Simulation summary

## monoclinic TaVO5(010) surface (P21/m), 9.3 Å film
r²SCAN results
surface energy γ: 0.8 J/m²

## osbornite (TiN), (001) surface, 19.1 Å film
GGA-PBEsol results
work function Φ: 3.0 eV
measured: TiN (Fm-3m): work function 4.5 eV

## monoclinic Fe5Co2Ni3 (P2/m), point defect Pt_Fe (site 2 of 3), 20% Pt
SCAN results
density of states N(E) averaged over approximately E_F ± 0.4 eV: 0.742 states/eV per atom
spin polarisation in the vicinity of the Fermi level: -59.00 %
total magnetization of the cell: 17.23 μ_B
largest local spin magnetic moment μ_spin: 2.971 μ_B

## monoclinic Cd5HgSe3Te3 (Cm)
Stillinger-Weber (force field) results
volume per atom: 31 A^3/atom